First-principles data

compound, space group, method, remark, result
Pb2SSe, P-4m2, HSE12, doubtful, harmonic average of the effective mass of holes over crystal directions 0.545 mₑ
Br6 Ge1 K2 Pb1, R3, MS-B86bl, -, harmonic average of the effective mass of holes over crystal directions 0.466 mₑ
La1 Na1 O4 Sn1, P4/nmm, SOGGA11, -, harmonic average of the effective mass of holes over crystal directions 4.515 mₑ
Cd3Zn5S5Se3, P3m1, r²SCAN, -, harmonic average of the effective mass of holes over crystal directions 0.434 mₑ
B1 Cu1 Ga1 Na1 O4, I-4, PBEsol, doubtful: the gap is so narrow that the bands may be inverted, harmonic average of the effective mass of holes over crystal directions 6.101 mₑ
Bi2 Sn2 Te5, P-3m1, rVV10, -, harmonic average of the effective mass of holes over crystal directions 0.091 mₑ; G_Hill 21.76 GPa; Young's modulus (Voigt–Reuss–Hill average) 54.33 GPa; C11 70.05 GPa; C12 18.24 GPa
ordered Mo0.25W0.75O3, Pm, MVS, doubtful, harmonic average of the effective mass of holes over crystal directions 1.516 mₑ
At1 Ba2 O6 Rb1, R-3, r²SCAN, -, harmonic average of the effective mass of holes over crystal directions 2.072 mₑ
Li1 Pt1 Ta1 Zn1, F-43m, mTASK, -, harmonic average of the effective mass of holes over crystal directions 0.262 mₑ
La1 O2 Sc1 Se2, Aea2, HISS, doubtful, harmonic average of the effective mass of holes over crystal directions 0.454 mₑ
Br1 Cl3 Fr6 H2, Cm, HSE06, doubtful, harmonic average of the effective mass of holes over crystal directions 6.982 mₑ
Li1 Rh1 S2, R-3m, PBEsol, -, harmonic average of the effective mass of holes over crystal directions 1.477 mₑ; G_Hill 32.41 GPa; Young's modulus (Voigt–Reuss–Hill average) 84.71 GPa; C11 163.9 GPa; C12 66.50 GPa